Calculated properties

Mg2 Pd1 Sc1 in #216 by vdW-DF3-opt1 → volume 18.4 Å³/atom
Cd1 Cl6 Cs1 Rb1 Sn1 in #146 by DD-r2SCANH → calculated band gap 3.97 eV